Simulation summary

thermal ALD of TiN on N/Ti-terminated TiN(100) from Ti(CH3)2Cp2, then N2H4, doses: 10 Pa for 2 s then 100 Pa for 10 s, with 5 s purges | a mean-field microkinetic model on optB88-vdW//rev-vdW-DF2 (worse than guessing on published processes) (remark: this model missed its lab check; the model lacks some of a nitride's states, so a lack of growth may be false; the model has no sink for the precursor's carbon, so any that stays limits growth; no growth of TiN; that may be false, as this functional puts deposition too far uphill) | net N growth per cycle (100 °C): 0.00 atoms/nm² | net Ti growth per cycle (100 °C): 0.00 atoms/nm² | net N growth per cycle (300 °C): 0.0091 atoms/nm² | net Ti growth per cycle (300 °C): 0.0091 atoms/nm²